Simulation summary

Within r²SCAN, monoclinic Ga2Al2AsSb3 (Cm, monoclinic) is found to have a CBM effective mass of 0.08 m_e.

triclinic MgPt2Pd8 (P-1, triclinic) was studied in r²SCAN, where its density of electronic states g(E) within roughly 0.4 eV on either side of the Fermi level equals 1.227 states/eV per atom.

Within GGA-PBEsol, monoclinic Co3OsGa (Cm, monoclinic) is found to have a volume per atom of 11.4 Å³/atom.

The (10-10) surface of hexagonal Ta2Ni3Ge (P63/mmc, hexagonal) (4.2 Å thick layer) was studied in r²SCAN, where its average nearest-neighbor distance equals 2.405 Å, its film thickness measured between the outermost atomic centers equals 2.708 Å and its shortest interatomic distance equals 2.313 Å.